Calculated properties

According to scalar-relativistic LDA, an isolated P⁰–W⁰ atom pair (lowest unrestricted SCF solution located) (remark: unlike r2SCAN's) has a twice the total spin projection (2S_z) at 1.3 Å of 3.
At the scalar-relativistic MP2 level, an isolated pair of neutral Ga and As atoms (lowest electronic state found, spin-unrestricted) (remark: unlike r2SCAN's) shows a twice the total spin projection (2S_z) at 2 Å of 0.00.
At the scalar-relativistic Hartree-Fock level, an isolated Mn⁰–Tc⁰ atom pair (lowest unrestricted SCF solution located) (remark: unlike r2SCAN's) shows a twice the total spin projection (2S_z) at 1 Å of 0.00 and a twice the total spin projection (2S_z) at 1.1 Å of 0.00.
According to scalar-relativistic CCSD(T), an isolated pair of neutral F and Hf atoms (lowest electronic state found, spin-unrestricted) (remark: unlike r2SCAN's) has a twice the total spin projection (2S_z) at 0.8 Å of 3.
At the scalar-relativistic CCSD(T) level, an isolated pair of neutral Ni and Kr atoms (lowest electronic state found, spin-unrestricted) (remark: unlike r2SCAN's) shows a twice the total spin projection (2S_z) at 0.5 Å of 0.00.
According to scalar-relativistic r2SCAN, an isolated O⁰–Ga⁰ atom pair (lowest unrestricted SCF solution located) has a twice the total spin projection (2S_z) at 0.9 Å of 1, a twice the total spin projection (2S_z) at 1 Å of 1, a twice the total spin projection (2S_z) at 1.1 Å of 1, a twice the total spin projection (2S_z) at 1.2 Å of 1, a twice the total spin projection (2S_z) at 1.3 Å of 1 and a twice the total spin projection (2S_z) at 1.4 Å of 1.
According to scalar-relativistic MP2, an isolated Mn⁰–Ru⁰ atom pair (lowest unrestricted SCF solution located) (remark: unlike r2SCAN's) has a twice the total spin projection (2S_z) at 1.3 Å of 1 and a twice the total spin projection (2S_z) at 1.6 Å of 1.
At the scalar-relativistic r2SCAN level, an isolated pair of neutral Sb and I atoms (lowest electronic state found, spin-unrestricted) (remark: spin-contaminated, so the true ground state's may differ) shows a twice the total spin projection (2S_z) at 0.8 Å of 2.
At the scalar-relativistic LDA level, an isolated Co⁰–Xe⁰ atom pair (lowest unrestricted SCF solution located) (remark: unlike r2SCAN's) shows a twice the total spin projection (2S_z) at 2.2 Å of 1.
At the scalar-relativistic r2SCAN level, an isolated O⁰–Zn⁰ atom pair (lowest unrestricted SCF solution located) shows a twice the total spin projection (2S_z) at 0.4 Å of 0.00, a twice the total spin projection (2S_z) at 0.45 Å of 0.00, a twice the total spin projection (2S_z) at 0.5 Å of 0.00, a twice the total spin projection (2S_z) at 0.6 Å of 0.00, a twice the total spin projection (2S_z) at 0.7 Å of 0.00 and a twice the total spin projection (2S_z) at 0.8 Å of 0.00.
At the scalar-relativistic MP2 level, an isolated Cd⁰–Re⁰ atom pair (lowest unrestricted SCF solution located) (remark: unlike r2SCAN's) shows a twice the total spin projection (2S_z) at 1.8 Å of 5.
At the scalar-relativistic r2SCAN level, an isolated Kr⁰–Lu⁰ atom pair (lowest unrestricted SCF solution located) shows a twice the total spin projection (2S_z) at 2.4 Å of 1, a twice the total spin projection (2S_z) at 2.6 Å of 1, a twice the total spin projection (2S_z) at 2.8 Å of 1, a twice the total spin projection (2S_z) at 3 Å of 1, a twice the total spin projection (2S_z) at 3.25 Å of 1 and a twice the total spin projection (2S_z) at 3.5 Å of 1.
According to scalar-relativistic MP2, an isolated Al⁰–V⁰ atom pair (lowest unrestricted SCF solution located) (remark: unlike r2SCAN's) has a twice the total spin projection (2S_z) at 0.8 Å of 2, a twice the total spin projection (2S_z) at 1 Å of 4, a twice the total spin projection (2S_z) at 1.5 Å of 0.00, a twice the total spin projection (2S_z) at 1.6 Å of 6, a twice the total spin projection (2S_z) at 1.8 Å of 2 and a twice the total spin projection (2S_z) at 2.2 Å of 4.
According to scalar-relativistic r2SCAN, an isolated pair of neutral V and Ba atoms (lowest electronic state found, spin-unrestricted) has a twice the total spin projection (2S_z) at 0.7 Å of 1, a twice the total spin projection (2S_z) at 0.8 Å of 1, a twice the total spin projection (2S_z) at 0.9 Å of 1, a twice the total spin projection (2S_z) at 1 Å of 1, a twice the total spin projection (2S_z) at 1.1 Å of 1 and a twice the total spin projection (2S_z) at 1.2 Å of 3.
According to scalar-relativistic Hartree-Fock, an isolated S⁰–Mo⁰ atom pair (lowest unrestricted SCF solution located) (remark: unlike r2SCAN's) has a twice the total spin projection (2S_z) at 1.3 Å of 4, a twice the total spin projection (2S_z) at 1.4 Å of 4, a twice the total spin projection (2S_z) at 1.5 Å of 4 and a twice the total spin projection (2S_z) at 1.6 Å of 4.
At the scalar-relativistic r2SCAN level, an isolated pair of neutral S and Cs atoms (lowest electronic state found, spin-unrestricted) shows a twice the total spin projection (2S_z) at 0.35 Å of 3, a twice the total spin projection (2S_z) at 0.4 Å of 1, a twice the total spin projection (2S_z) at 0.45 Å of 1, a twice the total spin projection (2S_z) at 0.5 Å of 3, a twice the total spin projection (2S_z) at 0.6 Å of 1 and a twice the total spin projection (2S_z) at 0.7 Å of 3.
According to scalar-relativistic r2SCAN, an isolated Na⁰–Fe⁰ atom pair (lowest unrestricted SCF solution located) (remark: spin-contaminated, so the true ground state's may differ) has a twice the total spin projection (2S_z) at 2.2 Å of 3 and a twice the total spin projection (2S_z) at 2.4 Å of 3.
According to scalar-relativistic ωB97M-V, an isolated pair of neutral As and Ag atoms (lowest electronic state found, spin-unrestricted) (remark: the basis may hold a barely bound electron too tightly; unlike r2SCAN's) has a twice the total spin projection (2S_z) at 0.35 Å of 2.
According to scalar-relativistic ωB97M-V, an isolated Cs⁰–Ta⁰ atom pair (lowest unrestricted SCF solution located) (remark: unlike r2SCAN's) has a twice the total spin projection (2S_z) at 0.6 Å of 2, a twice the total spin projection (2S_z) at 2.2 Å of 4 and a twice the total spin projection (2S_z) at 2.4 Å of 4.
According to scalar-relativistic ωB97M-V, an isolated C⁰–Mg⁰ atom pair (lowest unrestricted SCF solution located) (remark: unlike r2SCAN's) has a twice the total spin projection (2S_z) at 0.7 Å of 0.00 and a twice the total spin projection (2S_z) at 1.1 Å of 0.00.
According to scalar-relativistic LDA, an isolated Nb⁰–Ag⁰ atom pair (lowest unrestricted SCF solution located) (remark: unlike r2SCAN's) has a twice the total spin projection (2S_z) at 0.35 Å of 2 and a twice the total spin projection (2S_z) at 0.5 Å of 4.
According to scalar-relativistic PBE0, an isolated Be⁰–Ni⁰ atom pair (lowest unrestricted SCF solution located) (remark: unlike r2SCAN's) has a twice the total spin projection (2S_z) at 0.6 Å of 0.00.
According to scalar-relativistic r2SCAN, an isolated pair of neutral Ar and Y atoms (lowest electronic state found, spin-unrestricted) has a twice the total spin projection (2S_z) at 0.25 Å of 1, a twice the total spin projection (2S_z) at 0.3 Å of 1, a twice the total spin projection (2S_z) at 0.35 Å of 1, a twice the total spin projection (2S_z) at 0.4 Å of 1, a twice the total spin projection (2S_z) at 0.45 Å of 1 and a twice the total spin projection (2S_z) at 0.5 Å of 1.
According to scalar-relativistic CCSD(T), an isolated Cl⁰–Cr⁰ atom pair (lowest unrestricted SCF solution located) (remark: unlike r2SCAN's) has a twice the total spin projection (2S_z) at 1.2 Å of 3, a twice the total spin projection (2S_z) at 1.3 Å of 3 and a twice the total spin projection (2S_z) at 1.4 Å of 3.
According to scalar-relativistic LDA, an isolated Pd⁰–La⁰ atom pair (lowest unrestricted SCF solution located) (remark: unlike r2SCAN's) has a twice the total spin projection (2S_z) at 0.45 Å of 1 and a twice the total spin projection (2S_z) at 0.7 Å of 1.
According to scalar-relativistic ωB97M-V, an isolated pair of neutral Ca and Cs atoms (lowest electronic state found, spin-unrestricted) (remark: unlike r2SCAN's) has a twice the total spin projection (2S_z) at 0.3 Å of 3, a twice the total spin projection (2S_z) at 1 Å of 1 and a twice the total spin projection (2S_z) at 1.4 Å of 1.
According to scalar-relativistic r2SCAN, an isolated K⁰–Rb⁰ atom pair (lowest unrestricted SCF solution located) has a twice the total spin projection (2S_z) at 3.5 Å of 0.00.
According to scalar-relativistic r2SCAN, an isolated Ag⁰–Hg⁰ atom pair (lowest unrestricted SCF solution located) has a twice the total spin projection (2S_z) at 0.4 Å of 1, a twice the total spin projection (2S_z) at 0.45 Å of 1, a twice the total spin projection (2S_z) at 0.6 Å of 1, a twice the total spin projection (2S_z) at 0.7 Å of 1, a twice the total spin projection (2S_z) at 0.8 Å of 1 and a twice the total spin projection (2S_z) at 0.9 Å of 1.
At the scalar-relativistic r2SCAN level, an isolated B⁰–Fe⁰ atom pair (lowest unrestricted SCF solution located) shows a twice the total spin projection (2S_z) at 0.1 Å of 1, a twice the total spin projection (2S_z) at 0.125 Å of 1, a twice the total spin projection (2S_z) at 0.15 Å of 1, a twice the total spin projection (2S_z) at 0.2 Å of 1, a twice the total spin projection (2S_z) at 0.25 Å of 1 and a twice the total spin projection (2S_z) at 0.3 Å of 1.
At the scalar-relativistic r2SCAN level, a free iridium atom (minimum-energy state among those found, spin-unrestricted) (remark: lacks spin-orbit coupling, which matters here) shows a net number of unpaired spins of 3.
According to scalar-relativistic r2SCAN, an isolated system of two neutral aluminum atoms (lowest unrestricted SCF solution located) has a twice the total spin projection (2S_z) at 0.5 Å of 0.00, a twice the total spin projection (2S_z) at 0.6 Å of 0.00, a twice the total spin projection (2S_z) at 0.7 Å of 2, a twice the total spin projection (2S_z) at 0.8 Å of 2, a twice the total spin projection (2S_z) at 0.9 Å of 2 and a twice the total spin projection (2S_z) at 1 Å of 2.
According to scalar-relativistic LDA, an isolated Ca⁰–Cr⁰ atom pair (lowest unrestricted SCF solution located) (remark: unlike r2SCAN's) has a twice the total spin projection (2S_z) at 0.9 Å of 0.00, a twice the total spin projection (2S_z) at 1.1 Å of 2, a twice the total spin projection (2S_z) at 1.2 Å of 2, a twice the total spin projection (2S_z) at 1.3 Å of 2, a twice the total spin projection (2S_z) at 1.4 Å of 2 and a twice the total spin projection (2S_z) at 1.5 Å of 2.